Compound & System & Functional & Remark & Density of states within about 0.2 eV of the Fermi energy [states/eV per atom] \\
\hline
TiSi (titanium monosilicide) & (100) film, thickness: approx. 11 Å & revPBE & doubtful & 0.633 \\